DFT results

formula; space group; functional; result
Sc3AlN4; Amm2; optPBE-vdW; highest zone-centre vibration of the computed cell 701.6 cm⁻¹
KInO2; P6_3/mmc; LDA; static dielectric constant 9.8